Calculated properties

low-density a-InGaZnO4 (ρ = 5.24 g/cm³), Zn atom (bonded to 4 O; 3.42 Å from the defect) at an O vacancy (charge +2; the missing O was bonded to 2 Ga and 1 Zn; nearest metals Ga at 2.3 Å, Ga at 2.8 Å, Zn at 3.4 Å and In at 4.0 Å); HSE06 on r2SCAN geometries (remark: such values missed their lab check; a learned potential made the glass); nuclear quadrupole coupling constant C_Q of ⁶⁷Zn 24.7 MHz